Calculated properties

Q: What does DFT (PBE) give for thiospinel Cr<sub>2</sub>ZnS<sub>4</sub> (remark: without LO-TO splitting)?
A: The highest optical phonon frequency at Γ is 371 cm⁻¹.